evGW@r2SCAN predicts that InGaSTe₂ (Cc, No. 9) (ε_biax = -0.5% in the (001) plane) has a calculated smallest direct gap of 2.573 eV.